First-principles data

compound & symmetry & method & result \\
\hline
Sc$_5$Co$_2$Bi & I4/mcm, No. 140 & DFT (r2SCAN) & states at Fermi level with spin-orbit coupling 0.46 per eV per atom \\
C$_{12}$H$_{11}$BrN$_2$O & P$\bar{1}$, No. 2 & r2SCAN+rVV10 & quadrupole coupling size (Br) 546 MHz; highest NQR line (Br) 273 MHz \\
Nb$_2$Fe$_5$GeB$_2$ & P4/mbm, No. 127 & DFT (r2SCAN) & plasma frequency 1.96 eV; rms Fermi velocity 2.00 ×10⁵ m/s; resistivity times mean free path 27.9 ×10⁻¹⁶ Ω m²; lowest plasma frequency 1.42 eV; highest plasma frequency 2.74 eV; resistivity times mean free path along best axis 14.5 ×10⁻¹⁶ Ω m² \\
SmFe2Ge2 & I4/mmm, tetragonal & DFT (r2SCAN) & electrons per atom (filled shells, Sm 5d) 2.3; band centre from the Fermi level (filled shells, Sm 5d) -2.64 eV; electrons per atom (filled shells, Fe 3d) 6.7; band centre from the Fermi level (filled shells, Fe 3d) -2.72 eV; electrons per atom (filled shells, Ge 4s) 1.4; band centre from the Fermi level (filled shells, Ge 4s) -9.24 eV \\